Within r2SCAN+rVV10, a bilayer of boron phosphide on WSSe (Se-W-S from the bottom) sliding from AbA Bc to AbA Ca stacking (sites lettered from the bottom, anions in capitals, strained to a common lattice) (remark: not checked against measurements) is found to have a lattice constant a of 3.217 Å, an ε$_{biax}$ of the WSSe (Se-W-S from the bottom) layer of -0.62 %, a magnitude of ΔV across a lone WSSe layer on this lattice of 0.722 V, a biaxial strain of the boron phosphide layer of 0.56 % and an interlayer binding energy (in AbA Bc stacking) of 19.93 meV/Å².

a bilayer of ZrSSe (S-Zr-Se from the bottom) on GaSe sliding from AbbA BcA to AbbA CaB stacking (sites lettered from the bottom, anions in capitals, strained to a common lattice) was studied in LDA (remark: not checked against measurements), where its lattice constant a equals 3.683 Å, its change in the electrostatic potential rise from the vacuum below to the vacuum above equals 74.5 mV, its switchable 2D polarisation (half the magnitude of the change in vertical dipole per unit area) equals 0.330 pC/m, its barrier to slide out of AbbA BcA stacking equals 26.12 meV per unit cell, its sliding barrier per area (out of AbbA BcA stacking) equals 2.223 meV/Å² and its sliding energy barrier from AbbA CaB stacking equals 2.89 meV per unit cell.

a bilayer of SnSSe (S-Sn-Se from the bottom) sliding from AbC AbC to AbC BcA stacking (sites lettered from the bottom, anions in capitals) was studied in LDA (remark: not checked against measurements), where its a (fixed at the monolayer value) equals 3.696 Å, its change in the electrostatic potential rise from the vacuum below to the vacuum above equals 97.3 mV, its switchable 2D polarisation (half the magnitude of the change in vertical dipole per unit area) equals 0.431 pC/m, its interlayer slip barrier from AbC AbC stacking equals 41.26 meV per unit cell, its area-normalized sliding barrier from AbC AbC stacking equals 3.488 meV/Å² and its sliding barrier starting from the AbC BcA stacking configuration equals 6.23 meV per unit cell.

Within optB86b-vdW, a 4-layer stack of GaS in AbbA BccB CbbC BaaB stacking (sites lettered from the bottom, anions in capitals) (remark: not checked against measurements) is found to have an a (fixed at the monolayer value) of 3.592 Å, an electrostatic potential difference (vacuum above minus vacuum below) of -30.4 mV and a vertical electric polarisation P_2D (upwards taken as positive) of -0.269 pC/m.

Within rev-vdW-DF2, a bilayer of BiTeCl (Te-Bi-Cl from the bottom) on BiTeCl (Cl-Bi-Te from the bottom) sliding from AcB CaB to AcB AbC stacking (sites lettered from the bottom, anions in capitals) (remark: not checked against measurements) is found to have an a (fixed at the monolayer value) of 4.250 Å, a change in the electrostatic potential rise from the vacuum below to the vacuum above of 86.7 mV, a switchable 2D polarisation (half the magnitude of the change in vertical dipole per unit area) of 0.384 pC/m, a monolayer 2D elastic constant C11 of 30.3 N/m and a monolayer 2D elastic constant C12 of 7.5 N/m.

Within rev-vdW-DF2, a SnSSe/SnS$_{2}$ van der Waals bilayer sliding from AbC AcB to AbC BaC stacking, upper SnSSe layer with Se facing SnS$_{2}$, S facing vacuum and Sn in between (sites lettered from the bottom, anions in capitals, strained to a common lattice) (remark: not checked against measurements) is found to have a lattice constant a of 3.715 Å, a change in the electrostatic potential rise from the vacuum below to the vacuum above of -42.5 mV and a switchable 2D polarisation (half the magnitude of the change in vertical dipole per unit area) of 0.188 pC/m.